First-principles data

PdCuAl2 [P-3m1, No. 164] by PBE -> density of states N(E) averaged over approximately EF ± 0.2 eV 0.442 states/eV per atom, average Fermi velocity 8.494 10⁵ m/s
In2Al2N3Sb [P3m1, No. 156], at 1 GPa by LDA -> density of states N(E) averaged over approximately EF ± 0.2 eV 0.152 states/eV per atom
L12 Fe3Pt [Pm-3m], +2% biaxial strain in the (001) plane by PBE -> density of states N(E) averaged over approximately EF ± 0.2 eV 1.040 states/eV per atom, average Fermi velocity 2.892 10⁵ m/s, spin polarization around the Fermi energy -65.73 %, highest spin magnetic moment among all atomic sites 2.726 μB, strain-induced change in total energy 0.532 meV per atom, average in-plane stress (σxx + σyy)/2 (tensile > 0) 0.200 GPa; vs experiment: unstrained Fe3Pt (ordered fcc, Pm-3m): ordered moment 2.7 μB (for Fe)
GdCuInO4 [I4mm, No. 107] by PBEsol (remark: doubtful) -> density of states N(E) averaged over approximately EF ± 0.2 eV 0.105 states/eV per atom, spin polarization around the Fermi energy 4.15 %
AISe (AgInSe2) [R-3m, No. 166] by PBEsol -> density of states N(E) averaged over approximately EF ± 0.2 eV 0.364 states/eV per atom, average Fermi velocity 4.677 10⁵ m/s, ΔE (vs. I-42d phase) 45.59 meV per atom
Ti2Fe4SnC [P4/mmm] by PBEsol (remark: doubtful) -> density of states N(E) averaged over approximately EF ± 0.2 eV 0.306 states/eV per atom
1T-niobium(IV) telluride [P-3m1, No. 164] by PBE+D3(BJ) -> density of states N(E) averaged over approximately EF ± 0.2 eV 0.662 states/eV per atom, average Fermi velocity 4.532 10⁵ m/s
NiCuAl [F-43m, No. 216], on the lattice of PtCuAl by PBE -> density of states N(E) averaged over approximately EF ± 0.2 eV 0.629 states/eV per atom, average Fermi velocity 6.381 10⁵ m/s, highest spin magnetic moment among all atomic sites 0.000 μB